Calculated properties

| Compound | Symmetry | System | Theory | Remark | Result |
|---|---|---|---|---|---|
| InGaZnO₄ | P2/m, No. 10 | vacant Ga site, ordered cation distribution, stable (not metastable) configuration for each charge state | DFT-HSE06 | a doubtful state; the supercell may bias an open shell's anisotropy; not checked against measurements | minimum principal component of the elastic dipole tensor for q = 0 (positive = expansive) 3.8 eV; intermediate eigenvalue of the elastic dipole tensor in charge state 0 (positive for lattice expansion) 9.8 eV; elastic dipole tensor, max. principal value (q = 0, > 0 for expansion) 10.1 eV |
| Si-I | - | In substitutional adjacent to interstitial H, lowest-energy structure taken separately for each charge | DFT-r2SCAN | - | minimum principal component of the elastic dipole tensor for q = 0 (positive = expansive) 10.0 eV; intermediate eigenvalue of the elastic dipole tensor in charge state 0 (positive for lattice expansion) 11.5 eV; elastic dipole tensor, max. principal value (q = 0, > 0 for expansion) 12.6 eV |
| bare (0001) face of ruthenium | - | inhibitor layer of pivalic acid (bound by tBuCOOH → C5H9O2* + ½ H2), 1.57 nm² of surface per supercell | r2SCAN+rVV10 | this method missed its lab check on layers' densities and losses | incremental reaction energy per molecule from 0 to 0.6 molecules per nm² -1.71 eV; incremental reaction energy per molecule from 0.6 to 1.3 molecules per nm² -1.77 eV; incremental reaction energy per molecule from 1.3 to 1.9 molecules per nm² -1.74 eV; incremental reaction energy per molecule from 1.9 to 2.5 molecules per nm² -1.71 eV; incremental reaction energy per molecule from 2.5 to 3.2 molecules per nm² -1.66 eV; incremental reaction energy per molecule from 3.2 to 3.8 molecules per nm² -1.01 eV |
| 4H-SiC | - | Cr atom occupying a Si lattice site, Si_k site, net magnetic moment 3 μB when the charge is -1 and 4 μB when it is -2 | DFT-r2SCAN | one charge would lose its carrier to a band; such energies were too low in their lab check | vertical electron photoionization energy of the defect in charge state -2 0.14 eV; classical (Franck-Condon) emission energy for radiative hole capture at charge -2 2.47 eV |
| amorphous SiO₂ with 4.1 OH/nm² | - | reaction [C4H6O2]H* + RuO4 → [C4H6O2]ORuO2(OH)* at a full inhibitor layer of butanoic acid (bound by nPrCOOH + OH* → C4H7O2* + H2O; 3.4 per nm²), less one molecule per cell,, 1.45 nm² surface unit cell, gas-phase pressure of 10 Pa | transition-state theory on r2SCAN+rVV10 | not checked against measurements; one patch of a glass that a learned potential made; the slab has a lower form; with estimated vibrations | k_B T² d ln k/dT for the reaction from the adsorbed state at 250 °C 1.08 eV; log₁₀ of the Arrhenius prefactor for the surface reaction starting from the adsorbed state, in s⁻¹, at 250 °C 12.2; base-10 logarithm of the unimolecular rate constant from the adsorbed state in s⁻¹ at 250 °C 1.8; base-10 logarithm of the reverse rate coefficient in s⁻¹ at 250 °C -2.5; log10 of the reaction probability per surface collision at 250 °C -9.1 |
| Ge(110), with one H on each top Ge atom | - | etch step (*Ge)(*GeH)2GeH + NH3(g) → (*Ge)(*GeH)GeH(NH2) + *GeH2 (NH3 breaking the Ge-Ge chain bond), 1.36 nm² cell | transition-state theory on HSE06-D3(BJ)//r2SCAN+rVV10 | r2SCAN+rVV10 missed its lab check on barriers | log10 of the rate of passage through the TS in s⁻¹ per free site from the gas-phase reactant at 1 Torr and 25 °C -26.8; log10 of the rate of passage through the TS in s⁻¹ per free site from the gas-phase reactant at 1 Torr and 250 °C -14.3; log10 of the rate of passage through the TS in s⁻¹ per free site from the gas-phase reactant at 1 Torr and 600 °C -7.5; base-10 logarithm of the first-order rate constant in s⁻¹ for reaction of the adsorbed reactant at 25 °C -20.4 |
| amorphous In-Zn oxide (In:Zn = 1:5) | - | O atom (bonded to 1 In and 3 Zn; 3.25 Å from the defect) at interstitial H (charge -1; as a hydroxyl; nearest metals In at 2.3 Å, Zn at 2.4 Å, Zn at 2.5 Å, Zn at 2.5 Å and Zn at 2.6 Å) | LAK on r2SCAN geometries | such values missed their lab check; a learned potential made the glass; metals trap two of the electrons, and in HSE06 such forms are almost never as stable as charge +1 | ¹⁷O NMR quadrupolar coupling parameter C_Q 2.29 MHz |
| fluorine-terminated m-ZrO₂(1̄11) with a F surface density of 18.0 nm⁻² | - | ligand transfer F* + Hacac → acac* + HF, which hands acac to a top Zr atom (originally bonded to 5 F and 3 O), periodic surface cell, 1.33 nm² in area | r2SCAN+rVV10 | the starting site has a lower form; the surface is metastable, as it has a lower form | Bader charge of the reacting Zr atom at the transition state 2.81 e; Bader charge of the reacting F atom at the transition state -0.73 e; Bader charge of the reacting H atom at the transition state 0.76 e |
| gas-phase reaction e + WSF₃ → WF₃ + S⁺ + 2e | - | - | B2GP-PLYP-D3(BJ)//ωB97X-D3(BJ) | not checked against measurements; a ground state's spin is unsure | 0 K thermochemical limit for the reaction 15.39 eV |
| Mo(s) | Im-3m | etch reaction Mo(s) + 2 Hacac(g) → Mo(acac)2(g) + H2(g) | RPBE//r2SCAN+rVV10 | only r2SCAN+rVV10 has a lab check's verdict | energy change of the overall reaction per etched atom 1.61 eV |
| bare W(110) | - | reaction Hf(NMe2)4 → C8H23HfN4* + H* (by C-H scission; Hf(NMe2)4 = tetrakis(dimethylamido)hafnium) at a full inhibitor layer of 1,3-diisopropylimidazol-2-ylidene (bound by IiPr → C9H15N2* + ½ H2; 1.3 per nm²), less one molecule per cell,, 1.48 nm² cell | rev-vdW-DF2//r2SCAN+rVV10 | not checked against measurements; an unconfirmed saddle; its electronic state is in doubt | transition-state level, with the zero of energy at the separated reactants -2.03 eV; ΔE‡ (from the adsorbed state) 0.34 eV; ΔE_TS = E_TS(with inhibitor) − E_TS(without inhibitor), best site on each surface 1.01 eV |
| a free-standing (001) film of 12 cation layers cut from polar orthorhombic (Pca21) HfO2 | - | polar axis c, with 1 × (OH⁻ added on the positive face and H⁺ added on the negative face) per 26 Å² cell | r2SCAN+rVV10 | not checked against measurements | eff. coordination no., cation layer 7 from the positive-polarization side 6.8; eff. coordination no., cation layer 8 from the positive-polarization side 6.8; eff. coordination no., cation layer 9 from the positive-polarization side 6.8; eff. coordination no., cation layer 10 from the positive-polarization side 6.8; eff. coordination no., cation layer 11 from the positive-polarization side 6.7; eff. coordination no., cation layer 12 from the positive-polarization side 5.8 |